{"compound": "Cl at the Σ13 (431)[-111] symmetric tilt grain boundary in fcc Cu", "system": "solute concentration at the boundary of 1 atom/0.98 nm²", "method": "DFT-r2SCAN", "remark": "this method missed its lab check", "segregation energy from a substitutional site in bulk Cu (negative if bound) (most stable site) [eV]": -1.25}